First-principles data

GeBr2 in No. 164 | r²SCAN+D4 | closest approach in energy of the top valence band to the next lower band around the VBM 1.26 eV | lowest hole effective mass in any crystal direction 1.35 m_0 | mh* along the heaviest direction 1.48 m_0 | VB1–VB2 splitting at the VBM 1.58 eV | average in-plane me* 0.30 m_0
BiSbI4Cl2 in C2/m | r²SCAN+D4 | closest approach in energy of the top valence band to the next lower band around the VBM 0.39 eV | lowest hole effective mass in any crystal direction 0.50 m_0 | mh* along the heaviest direction 6.55 m_0 | VB1–VB2 splitting at the VBM 0.69 eV | average in-plane me* 0.24 m_0
Cd3Sb2S4Br4 in No. 12 | r²SCAN+D4 | closest approach in energy of the top valence band to the next lower band around the VBM 0.01 eV | lowest hole effective mass in any crystal direction 1.90 m_0 | mh* along the heaviest direction 30.05 m_0 | VB1–VB2 splitting at the VBM 0.33 eV
IrTe6Cl3 in No. 167 | r²SCAN+D4 | closest approach in energy of the top valence band to the next lower band around the VBM 0.00 eV | lowest hole effective mass in any crystal direction 0.66 m_0 | mh* along the heaviest direction 0.93 m_0 | VB1–VB2 splitting at the VBM 0.00 eV | splitting between the spin-up and spin-down conduction band minima 0.00 eV | max(⟨me*⟩, ⟨mh*⟩) 0.73 m_0
Cd7Se6Br2 in P-4m2 | r²SCAN+D4 | closest approach in energy of the top valence band to the next lower band around the VBM 0.00 eV | lowest hole effective mass in any crystal direction 0.71 m_0 | mh* along the heaviest direction 18.46 m_0 | VB1–VB2 splitting at the VBM 0.00 eV | average in-plane me* 0.14 m_0
AgI in No. 194 | r²SCAN+D4 | closest approach in energy of the top valence band to the next lower band around the VBM 0.00 eV | lowest hole effective mass in any crystal direction 0.71 m_0 | mh* along the heaviest direction 9.11 m_0 | VB1–VB2 splitting at the VBM 0.11 eV
Ge2Te3Br4 in No. 164 | r²SCAN+D4 | closest approach in energy of the top valence band to the next lower band around the VBM 0.37 eV | lowest hole effective mass in any crystal direction 0.44 m_0 | VB1–VB2 splitting at the VBM 0.74 eV | average in-plane me* 0.27 m_0
Bi(OH)S in No. 4 | r²SCAN+D4 | closest approach in energy of the top valence band to the next lower band around the VBM 0.49 eV | lowest hole effective mass in any crystal direction 0.67 m_0 | mh* along the heaviest direction 1.08 m_0 | VB1–VB2 splitting at the VBM 1.02 eV